compound & space group & experiment & method & remark & result \\
\hline
NiCu$_{6}$Zn & P4/mmm, No. 123 & - & MACE-MPA-0 (machine-learned potential) & - & volume per atom 12.0 A^3/atom \\
GaN & P6$_{3}$/mmc, No. 194 & GaN (wurtzite, P63mc): refractive index 2.5 & HSE06+BSE & - & refractive index at λ = 589 nm from the Bethe–Salpeter equation 2.944 \\
Fr$_{5}$CuO$_{2}$Po & P4/mmm, No. 123 & - & r2SCAN+rVV10 & doubtful: the gap is so narrow that the bands may be inverted & harmonic average of the effective mass of holes over crystal directions 2.133 mₑ \\
Ca$_{4}$ClF$_{3}$At$_{4}$ & I-42m, No. 121 & - & mBEEF & - & harmonic average of the effective mass of holes over crystal directions 0.804 mₑ \\